In2Ga2As3N (space group Pm) by r2SCAN (remark: doubtful: it includes the strain energy of another functional's geometry) => formation energy -0.26 eV per atom
MoN$_2$Ti (space group P3m1, no. 156), oxygen at the nitrogen position (site 2 of 4), doped with 6.25% oxygen by WC (remark: doubtful) => net spin moment of the cell 0.030 μB, largest spin moment on one atom 0.006 μB
ordered Zr$_{0.5}$Hf$_{0.5}$N (space group P4/mmm, no. 123) by PBEsol => density of states within about 0.2 eV of the Fermi level 0.299 states/eV per atom, mean Fermi velocity 10.51 10⁵ m/s
MnTe (space group Cmc21), neutral N interstitial, 32-atom cell, Mn-rich by r2SCAN (remark: doubtful: it includes the strain energy of another functional's geometry) => formation energy 1.24 eV
CoIrNi$_5$PdSi$_8$ (space group Pm, no. 6) by LAK (remark: doubtful: it includes the strain energy of another functional's geometry) => formation energy -0.34 eV per atom
CuPt-ordered GaP$_{0.5}$As$_{0.5}$ (space group R3m, no. 160) by PBEsol => lattice constant a 3.922 Å, lattice constant c 19.23 Å, density 4.773 g/cm³, mean distance to the nearest neighbour 2.379 Å, shortest distance between two atoms 2.355 Å
alpha-HGaO2 (space group Pnma), (010) surface, 6.0 Å film by PBEsol => computed band gap 3.01 eV; vs observed: HGaO2 (α, orthorhombic, Pnma): optical gap 5.27 eV (direct allowed, sol-gel film on quartz annealed at 300 C, UV-VIS absorption)
L12 AgAu3 (space group Pm-3m), Li substituting for Ag, 1 in 8 by PBEsol => lattice constant a 4.065 Å, mean distance from the doped site to its 12 nearest neighbours 2.844 Å, change in volume per atom -0.656 %
W (tungsten), (110) slab, 8.9 Å thick film by BLYP+SOC => work function 4.48 eV; vs observed: work function 5.3 eV (single crystal, (110) face, Richardson work function, from slope of Richardson plot, thermionic emission)
CoGeNiSi (space group P2$_1$, no. 4) by r²SCAN+rVV10 => density of states within about 0.2 eV of the Fermi level 0.442 states/eV per atom
Janus PtSSe (space group P3m1), sheet, 1 layer by PBEsol => computed smallest direct gap 1.600 eV
ScVNO (space group R3m), (11-20) surface, 9.0 Å film by PBE (remark: doubtful) => computed band gap 0.00 eV